When the Hf_Al-Si_Al complex in alpha-aluminum oxide [R-3c] (charge -2, atom: Hf with 6 O at 1.98 to 2.24 Å, part of the defect) is calculated with r2SCAN meta-GGA, the Bader charge of Hf (ground state) is 2.38 e.
When RhCl3* → RhCl2* + Cl* on Rh(111) precovered with 9.9 Si/nm² (slab cell with a surface area of 1.01 nm²) is calculated with rev-vdW-DF2 (remark: this method missed its lab check on clean surfaces' barriers; the clean surface's value is doubtful), the energy of the transition state less that on the clean surface, both relative to the gas is -1.76 eV.
We ran r2SCAN ΔSCF on r2SCAN+rVV10 geometries on a C atom (in C8H21N2Si; bonded to H, N and C, and to 2 W of the surface) of reacted SiH2(NEt2)2 (split into C8H21N2Si (on W) and H (on W)) on clean (110) surface of tungsten (coverage 0.67 per nm²) (remark: its lab check passed, but had no case like this; other products may be lower) and found that its core-level C 1s binding energy (from the Fermi level, calibrated to one measured line) is 285.49 eV.
We ran DFT-LDA on polar orthorhombic (Pca21) ZrO2 with La on 6.25% of the cation sites and W on 3.12% of the cation sites (stress-free, one quasi-random Zr29La2WO64 cell, uniform polarization reversal with the polar and spacer layers swapping roles) (remark: the same calculation in r2SCAN+rVV10 missed its lab check; real films switch at far lower fields) and found that its intrinsic coercive field from the path's steepest slope (forward) is 7.5 MV/cm and its intrinsic coercive field from the path's steepest slope (backward) is 7.7 MV/cm.
When an N atom (in C6H18N3Si; bonded to 2 C and Si, and to Pt of the surface; one of 2 alike) of reacted SiH(NMe2)3 (split into C6H18N3Si (on Pt) and H (on Pt)) on clean (111) surface of platinum (coverage 0.94 per nm²) is calculated with RPBE ΔSCF on r2SCAN+rVV10 geometries (remark: not checked against measurements; other products may be lower), the core-level N 1s binding-energy shift (relative to N bonded to 2 C and Si in gaseous SiH(NMe2)3, after adding the adsorbate-free surface's work function) is 0.83 eV.
When Hf on Al's site next to Y on Al's site in wurtzite AlN [P63mc] (charge -1, spin 1, about Cs symmetry, nucleus: N with 3 Al at 1.86 to 1.88 Å, 1 Hf at 2.12 Å and 1 Y at 2.97 Å, 2.12 Å from the atom with the most spin) is calculated with DD-PBE0 on HSE06 geometries, the isotropic ¹⁴N hyperfine coupling a is 4.30 MHz, the axial ¹⁴N hyperfine coupling b (A∥ = a + 2b) is -0.88 MHz, the quadrupole coupling eQVzz/h of ¹⁴N is -0.94 MHz and the net spin on the atom (in its Voronoi cell) is 0.102 electrons.
We ran LAK on r2SCAN geometries on an O atom (bonded to 3 In and 1 Zn at 2.07 to 2.48 Å) in amorphous multicomponent oxide with In, Ga and Zn cations in a mole ratio of 4:1:1 (defect-free, quenched sample 6) (remark: such values missed their lab check; a learned potential made the glass) and found that its quadrupole coupling C_Q of ¹⁷O is -3.09 MHz.
When an O atom (bonded to 4 Zn; 3.29 Å from the defect) at an O vacancy (charge 0; the missing O was bonded to 1 In and 3 Zn; nearest metals Zn at 1.7 Å, Zn at 1.8 Å, In at 2.2 Å, Zn at 2.7 Å and In at 3.0 Å) in In-Zn-O in the amorphous phase (In:Zn at. ratio 1:2) is calculated with r2SCAN meta-GGA (remark: not checked against measurements; a learned potential made the glass; it may ionize in a larger cell; includes a lasting rearrangement of the glass; with the core hole its sign may differ), the initial-state O 1s binding-energy shift (relative to its element's mean in the defect-free film) is 0.27 eV and the initial-state O 1s binding-energy shift (relative to the same atom without the defect) is -0.02 eV.
When the band of the Si-H stretch of SiH2 bonded to C and Si (2 modes per cell) at the reacting site after the step SiH3CH3(g) → SiH2CH3* + H* (at the two atoms of one dimer (bare Si and bare Si)) on clean Si0.5Ge0.5(001)-2×1 (2.5 nm² cell) is calculated with DFT (PBEsol) (remark: the product may have lower forms), the harmonic wavenumber (intensity-weighted mean) is 2122 cm-1.
When the F_O-N_O complex in monoclinic zirconium dioxide (charge +1, spin 1/2, on the O site with 3 Zr at a mean 2.09 Å and the O site with 3 Zr at a mean 2.09 Å, about C1 symmetry, nucleus: Zr with 5 O at 2.05 to 2.22 Å, 1 N at 2.13 Å and 1 F at 2.35 Å, 2.13 Å from the atom with the most spin) is calculated with HSE06 hybrid DFT (remark: this charge is never the stable one; the isotropic part is numerically unsure by about 3 MHz; the isotropic part lacks core polarization), the principal ⁹¹Zr hyperfine value (smallest in size) is 13.1 MHz, the principal ⁹¹Zr hyperfine value (middle in size) is 15.0 MHz and the principal ⁹¹Zr hyperfine value (largest in size) is 16.1 MHz.
We ran PBEsol on r2SCAN geometries on silver diffusion via vacancies in nickel disilicide (NiSi2) [Fm-3m] (starting from Ag on Ni's site and a vacancy of Ni, whose lowest pair has Ag moved to Si's site, rich limits set by the pure elements or spontaneous vacancies, ignoring other compounds) (remark: the same calculation in r2SCAN missed its lab check; an upper bound; diffusion in real samples may be far faster) and found that its activation energy of diffusion with equilibrium vacancies (Ni-rich) is 4.96 eV and its activation energy of diffusion with equilibrium vacancies (Si-rich) is 3.61 eV.
We ran PBE0-D3(BJ)//ωB97X-D3(BJ) on gaseous NbCl5(PMe3) (name: pentachloro(trimethylphosphine)niobium) (remark: not checked against measurements) and found that its vertical ionization energy is 9.31 eV, its adiabatic ionization energy is 8.58 eV, its vertical electron affinity is 2.38 eV, its adiabatic electron affinity is 2.75 eV and its anion vertical detachment energy is 2.99 eV.
We ran rev-vdW-DF2 on the bond-breaking step that turns adsorbed CH3C(CH2)NH2 into adsorbed CH3C(CH)NH2 plus hydrogen adatom on Co/Si-terminated CoSi2(110) and found that its C-H distance in the transition state (breaking bond) is 1.69 Å, its magnitude of the transition state's imaginary frequency (rigid slab) is 762 cm-1, its net Bader charge on the adsorbate in the transition state is -1.44 e and its zero-point correction to the forward barrier is -0.15 eV.
We ran harmonic transition-state theory on rev-vdW-DF2 on the reaction NiCp(NO)* → Ni(cyclo[CCHCHCHCH])(NO)* + H* on Ni/Si-terminated NiSi(111) precovered with 4.3 I per nm² (1.16 nm² cell) (remark: this method missed its lab check on clean surfaces' barriers; the barrier may be too high, as the path starts above the reactants' lowest state; the layer rearranges into a higher form than its reference, and a lower one may exist; may be too fast, as any rise to the separated fragments isn't counted) and found that its log10 of the reaction probability per collision from the gas (300 °C, if the layer doesn't block it) is -4.9.
We ran r2SCAN meta-GGA on an O atom (bonded to 4 Zn; 2.96 Å from the defect) at an O vacancy with one H 3.5 Å away (charge -1; as H on metal; the missing O was bonded to 1 In and 3 Zn; the metals nearest to the vacant site are In at 1.6 Å, Zn at 1.9 Å, Zn at 2.6 Å, Zn at 2.6 Å and Zn at 3.0 Å) in In-Zn-O in the amorphous phase (In:Zn at. ratio 1:5) (remark: such values missed their lab check; a learned potential made the glass; metals trap two of the electrons, and in HSE06 such forms are almost never as stable as charge +1; includes a lasting rearrangement of the glass) and found that its quadrupole coupling C_Q of ¹⁷O is 1.33 MHz and its field-gradient asymmetry η is 0.57.
When RhF6* → RhF5* + F* on Si-terminated RhSi(011) (MnP type, b < a < c) with 7.6 Cl nm⁻² preadsorbed (1.58 nm² cell) is calculated with harmonic transition-state theory on rev-vdW-DF2 (remark: this method missed its lab check on clean surfaces' barriers; the layer rearranges into a higher form than its reference, and a lower one may exist; any barrier to entering the layer is left out; may be too fast, as any rise to the separated fragments isn't counted), the log10 of the reaction probability per collision from the gas (300 °C, if the layer doesn't block it) is 0.0.